Calculated properties

LaIn2Bi (space group P4/mmm) | r²SCAN+rVV10 | interband contribution to ε2 at 3 eV 12 | interband contribution to ε2 at 5 eV 6.6
AgHfSi₂O₇ (space group C2) | DFT (r2SCAN) | energy above the hull (EAH) 63 meV per atom | cohesive energy per atom 6.17 eV per atom | volumetric mass density 5.61 g cm⁻³ | ΔEf with SOC -2.672 eV per atom
NaAgMoBr₆ (space group P3̄1c) | r²SCAN+U+rVV10 | mean atoms-in-molecules (AIM) basin volume for Na 9.0 Å^3 | mean atoms-in-molecules (AIM) basin volume for Ag 20.2 Å^3 | mean atoms-in-molecules (AIM) basin volume for Mo 14.0 Å^3 | mean atoms-in-molecules (AIM) basin volume for Br 34.4 Å^3
Cs5AgF (space group C2/c) | hybrid DFT (HSE06) | calculated VBM–CBM gap 0.0 eV